First-principles data

With r²SCAN+rVV10, we obtain for an F atom (bonded to Si of the surface; one of 2 alike) of reacted SF6 (split into F4S (with no bond to the surface) and 2 × F (on Si)) on dimerized Si(100) (2×1) with a monolayer of F, one on each dimer atom (surface concentration Γ = 0.85 nm⁻²) (remark: other products may be lower) a bond length between adsorbate F and surface Si of 1.58 Å and a height above the topmost non-hydrogen atom of the adsorbate-free surface of 0.0 Å.